| crystal | symmetry | method | remark | average electron effective mass [m₀] |
|---|---|---|---|---|
| AgAlSe2O8 | C2/m | r2SCAN | - | 0.46 |
| Rb4HFBr2 | P2/m | r2SCAN | - | 0.97 |
| Pb₂Cd₂S₃Te | Pm | vdW-DF3-opt1 | - | 0.24 |
| NbS₂F₂ | P1̄ | TASK | - | 2.77 |
| ordered CdSe₀.₁₂₅Te₀.₈₇₅ | P4̄m2 | r2SCAN+D3(BJ)-ATM | - | 0.09 |
| kesterite-type Cu₂MnGeS₄ | - | HISS | - | 0.30 |
| ordered InP₀.₅Sb₀.₅ | I4̄2d | r2SCAN | - | 0.03 |
| In₂MnHgF₆ | Fm3̄m | OFR2 | doubtful | 1.30 |
| RbLiS | P4/nmm | WC | - | 0.31 |
| Li₂MgCl₄ | Cmmm | PBEsol | - | 0.40 |
| CsRbNa₂Ti₂O₆ | Amm2 | PBEsol | - | 1.53 |
| In2AlGaO6 | Cm | HSE06+D3(BJ) | - | 0.29 |
| Ga₂BP₃ | P3m1 | LMBJ | - | 0.29 |
| MgTl₂Se₄ | R3̄m | mTASK | - | 0.12 |
| NaBeAs | P6̄m2 | HLE17 | doubtful | 0.43 |
| As4Se3Te3 | Cm | PBEsol+D3(BJ) | doubtful: the gap is so narrow that the bands may be inverted | 0.12 |
| Sr3Sc2Ag2O5Se2 | I4/mmm | LDA | - | 0.30 |
| Sc₂TiGeO₇ | Cm | r2SCAN | doubtful | 2.96 |
| Ba₄Sn₃GeO₁₂ | P1 | HSE06 | - | 0.48 |
| Ga₂B₄As₃Sb₃ | P3m1 | vdW-DF-C09 | - | 0.16 |
| Zn₃CdBi₂P₂N₈ | P1 | SG4 | - | 0.52 |
| MgHfO₃ | C2/m | r2SCAN+D3(BJ) | - | 0.43 |
| Ba2HgO3 | R-3m | SCAN+rVV10 | - | 1.00 |
| N2H8AtCl | F-43m | PBEsol | - | 0.29 |